{"compound": "Al3As2CuSe2", "space_group": "No. 115", "method": "r²SCAN", "bulk modulus [GPa]": 74}
{"compound": "CrO4Zr", "space_group": "No. 109", "method": "r²SCAN", "bulk modulus [GPa]": 218}
{"compound": "VCoP", "space_group": "Pnma", "method": "r²SCAN", "bulk modulus [GPa]": 214}
{"compound": "Li2Mo3N6V", "space_group": "No. 8", "method": "PBEsol", "bulk modulus [GPa]": 259}